DFT results

We ran PBE on LaBiSc₂O₆ (P3̄m1) and found that its calculated band gap is 1.52 eV.